Calculations on Mg3ZnO4 in I4/mmm with DFT-r2SCAN yield a density of 4.46 g/cm³, an energy above competing phases of 22 meV/atom and a cohesive energy of 4.86 eV/atom.
In the lab, AgI (phase not stated) shows a formation enthalpy of -61.84 kJ/mol (298 K). Calculations on hexagonal AgI in P6_3/mmc with r2SCAN+rVV10 yield a formation energy of -0.24 eV/atom.
With r2SCAN+rVV10, we obtain for monoclinic SrAl2I8 in P2/c a density of 4.13 g/cm³ and a cohesive energy of 3.00 eV/atom.
Calculations on ZnSnS2 in Pnma with DFT-r2SCAN yield a computed least direct gap of 1.90 eV.